Q: What does PET-OMat-S (machine-learned potential) give for AlN(001) [Fm-3m, #225] (d_slab = 10.1 Å)?
A: The surface formation energy is 1.29 J/m^2.

Q: What does PBEsol give for a V_{N}^× center (next to 4 Mo and 2 Ti) in TiMoN2 [C2/m, #12] (32-atom cell, μ_i = μ_i(pure element))?
A: The formation energy is 2.93 eV.